GaSb [F-43m], O_i at the 30° Ga-core Shockley partial, Burgers vector 1/6⟨112⟩, line along ⟨110⟩, glide plane (111), core structure: glide set, with its core atoms paired along the line, one defect per 17.3 Å of line by r2SCAN meta-GGA => nearest-neighbor distance of O in bulk, q = 0 1.81 Å, Lowdin charge of O, bulk defect in charge state 0 -0.79 e, bulk defect relaxation volume (q = 0) 14.4 Å³